YRhTe in F-43m by SevenNet-0 (machine-learned potential) -> G_Hill 24.90 GPa, VRH Young's modulus 69.44 GPa, elastic stiffness coefficient c11 153.6 GPa, elastic stiffness coefficient c12 87.32 GPa, elastic stiffness coefficient c44 20.53 GPa, polycrystalline Poisson's ratio ν (Hill average) 0.394
TiCoSb (titanium cobalt antimonide) in P4/nmm by HSE -> G_Hill 71.27 GPa, VRH Young's modulus 185.6 GPa, elastic stiffness coefficient c11 240.0 GPa, elastic stiffness coefficient c12 114.6 GPa, elastic stiffness coefficient c13 99.50 GPa, elastic stiffness coefficient c33 302.0 GPa [lab value: TiCoSb (half-Heusler, F-43m): Young's modulus = 196 GPa (polycrystal, PEM)]
CuGa4AlTe8 in P-42m by GGA-PBEsol -> G_Hill 20.95 GPa, VRH Young's modulus 52.64 GPa, elastic stiffness coefficient c11 54.91 GPa, elastic stiffness coefficient c12 29.31 GPa, elastic stiffness coefficient c13 25.80 GPa
CuInOS in R-3m by GGA-PBEsol -> G_Hill 15.93 GPa, VRH Young's modulus 45.64 GPa, elastic stiffness coefficient c11 151.7 GPa, elastic stiffness coefficient c12 117.8 GPa, elastic stiffness coefficient c13 77.46 GPa, elastic stiffness coefficient c33 170.7 GPa
Nb3Mo3CuAl in Pmm2 by PET-OMat-S (machine-learned potential) -> G_Hill 55.75 GPa, VRH Young's modulus 151.0 GPa, polycrystalline Poisson's ratio ν (Hill average) 0.354, polycrystalline longitudinal sound velocity 5.420 km s⁻¹, transverse sound velocity v_t of the polycrystalline aggregate 2.573 km s⁻¹, elastic-constant Debye temperature T_D 340.6 K
In2PSb in P-4m2 by GGA-PBEsol -> G_Hill 24.31 GPa, VRH Young's modulus 63.17 GPa, elastic stiffness coefficient c11 89.94 GPa, elastic stiffness coefficient c12 26.23 GPa, elastic stiffness coefficient c13 41.09 GPa, elastic stiffness coefficient c33 75.10 GPa
AlIn2LaO6 in R-3 by GGA-PBEsol -> G_Hill 61.89 GPa, VRH Young's modulus 160.5 GPa, elastic stiffness coefficient c11 258.4 GPa, elastic stiffness coefficient c12 103.6 GPa, elastic stiffness coefficient c13 68.29 GPa
Cs5F4I in C2/m by PET-MAD-S 1.6 (machine-learned potential) -> G_Hill 6.68 GPa, VRH Young's modulus 16.85 GPa, polycrystalline Poisson's ratio ν (Hill average) 0.261, polycrystalline longitudinal sound velocity 2.198 km s⁻¹, transverse sound velocity v_t of the polycrystalline aggregate 1.250 km s⁻¹, elastic-constant Debye temperature T_D 128.1 K
Co2FeMn3Ni2 in C222 by PET-OMat-S (machine-learned potential) -> G_Hill 102.2 GPa, VRH Young's modulus 258.6 GPa, highest zone-center phonon frequency of the computed cell 274.8 cm⁻¹, energy of mixing ΔE_mix (reference states: Mn2CoNi and Fe2CoNi, both in space group I-4m2) 11.49 meV per atom, polycrystalline Poisson's ratio ν (Hill average) 0.265, polycrystalline longitudinal sound velocity 6.123 km s⁻¹
AlInLa2 in Fm-3m by SevenNet-0 (machine-learned potential) -> G_Hill 7.66 GPa, VRH Young's modulus 21.79 GPa, elastic stiffness coefficient c11 50.04 GPa, elastic stiffness coefficient c12 45.90 GPa, elastic stiffness coefficient c44 16.85 GPa, polycrystalline Poisson's ratio ν (Hill average) 0.423
InNi6Sn in P-6m2 by MACE-MPA-0 (machine-learned potential) -> G_Hill 63.14 GPa, VRH Young's modulus 167.2 GPa, elastic stiffness coefficient c11 241.1 GPa, elastic stiffness coefficient c12 121.0 GPa, elastic stiffness coefficient c13 106.2 GPa, elastic stiffness coefficient c33 273.9 GPa
Cu3KLi2P2 in R-3m by GGA-PBEsol -> G_Hill 25.07 GPa, VRH Young's modulus 62.87 GPa, elastic stiffness coefficient c11 76.55 GPa, elastic stiffness coefficient c12 36.93 GPa, elastic stiffness coefficient c13 28.67 GPa, elastic stiffness coefficient c33 52.06 GPa
Mg6Hf2ZrIn3 in C2/m by SevenNet-0 (machine-learned potential) -> G_Hill 18.48 GPa, VRH Young's modulus 50.85 GPa, highest zone-center phonon frequency of the computed cell 231.2 cm⁻¹, energy of mixing ΔE_mix (reference states: Mg2HfIn and Mg2ZrIn, both in space group P4/mmm) 0.067 meV per atom, polycrystalline Poisson's ratio ν (Hill average) 0.376, polycrystalline longitudinal sound velocity 3.920 km s⁻¹
Al2Ca3GaO14Si2Ta in C2 by GGA-PBEsol -> G_Hill 42.49 GPa, VRH Young's modulus 112.8 GPa, highest zone-center phonon frequency of the computed cell 974.2 cm⁻¹, energy of mixing ΔE_mix (reference states: Ca3Ga3Si2TaO14 and Ca3Al3Si2TaO14, both in space group P321) 0.432 meV per atom, polycrystalline Poisson's ratio ν (Hill average) 0.327, polycrystalline longitudinal sound velocity 6.229 km s⁻¹
Mg3Nb2O8 in C2/m by GGA-PBEsol -> G_Hill 53.47 GPa, VRH Young's modulus 138.5 GPa, polycrystalline Poisson's ratio ν (Hill average) 0.295, polycrystalline longitudinal sound velocity 6.626 km s⁻¹, transverse sound velocity v_t of the polycrystalline aggregate 3.572 km s⁻¹
AgBiGa2Se2 in I-4m2 by PET-MAD-S 1.6 (machine-learned potential) -> G_Hill 18.22 GPa, VRH Young's modulus 48.53 GPa, elastic stiffness coefficient c11 76.34 GPa, elastic stiffness coefficient c12 28.22 GPa, elastic stiffness coefficient c13 39.99 GPa, elastic stiffness coefficient c33 64.08 GPa
Na2SSb2SeTe2 in P1 by GGA-PBEsol -> G_Hill 11.59 GPa, VRH Young's modulus 29.48 GPa, polycrystalline Poisson's ratio ν (Hill average) 0.272, polycrystalline longitudinal sound velocity 2.803 km s⁻¹, transverse sound velocity v_t of the polycrystalline aggregate 1.568 km s⁻¹
Cl3H3SSe2Zr3 in Cm by MACE-MPA-0+D3(BJ) (machine-learned potential) -> G_Hill 22.54 GPa, VRH Young's modulus 58.32 GPa, highest zone-center phonon frequency of the computed cell 1171 cm⁻¹, energy of mixing ΔE_mix (reference states: ZrSHCl and ZrSeHCl, both in space group R3m) -2.264 meV per atom, polycrystalline Poisson's ratio ν (Hill average) 0.294
InSnSb in P63mc by GGA-PBEsol -> G_Hill 19.32 GPa, VRH Young's modulus 49.99 GPa, elastic stiffness coefficient c11 58.67 GPa, elastic stiffness coefficient c12 30.33 GPa, elastic stiffness coefficient c13 31.04 GPa, elastic stiffness coefficient c33 61.80 GPa
K3MgCdBiO6 in C2 by PET-OMat-S (machine-learned potential) -> G_Hill 40.84 GPa, VRH Young's modulus 103.6 GPa, polycrystalline Poisson's ratio ν (Hill average) 0.269, polycrystalline longitudinal sound velocity 5.024 km s⁻¹, transverse sound velocity v_t of the polycrystalline aggregate 2.826 km s⁻¹, elastic-constant Debye temperature T_D 378.5 K
NiPdPt2 in P4/mmm by EAM (force field) -> G_Hill 57.87 GPa, VRH Young's modulus 160.5 GPa, elastic stiffness coefficient c11 337.4 GPa, elastic stiffness coefficient c12 180.4 GPa, elastic stiffness coefficient c13 212.5 GPa, elastic stiffness coefficient c33 252.8 GPa
Cd2Zn4SOTe4 in C2 by SevenNet-l3i5 (machine-learned potential) -> G_Hill 15.87 GPa, VRH Young's modulus 42.94 GPa, highest zone-center phonon frequency of the computed cell 369.3 cm⁻¹, energy of mixing ΔE_mix (reference states: CdZn2STe2 and CdZn2OTe2, both in space group Imm2) -3.284 meV per atom, polycrystalline Poisson's ratio ν (Hill average) 0.353, polycrystalline longitudinal sound velocity 3.563 km s⁻¹
MgCd3Se4 in P-43m by GGA-PBEsol -> G_Hill 15.33 GPa, VRH Young's modulus 41.81 GPa, highest zone-center phonon frequency of the computed cell 274.6 cm⁻¹, energy of mixing ΔE_mix (reference states: MgSe and CdSe, both in space group F-43m) 2.065 meV per atom, polycrystalline Poisson's ratio ν (Hill average) 0.364, polycrystalline longitudinal sound velocity 3.756 km s⁻¹
F2LaTe2Y in P2/m by PET-MAD-S 1.6 (machine-learned potential) -> G_Hill 21.41 GPa, VRH Young's modulus 57.11 GPa, highest zone-center phonon frequency of the computed cell 407.4 cm⁻¹, polycrystalline Poisson's ratio ν (Hill average) 0.334, polycrystalline longitudinal sound velocity 3.969 km s⁻¹, transverse sound velocity v_t of the polycrystalline aggregate 1.982 km s⁻¹